First-principles data

| Crystal | Space group | System | Method | Difference in total cell magnetic moment (with minus without one interstitial N atom) [Bohr magnetons] |
|---|---|---|---|---|
| LiY5Al3 intermetallic | P63/mcm | N interstitial (N(i)) | r²SCAN | -1.02 |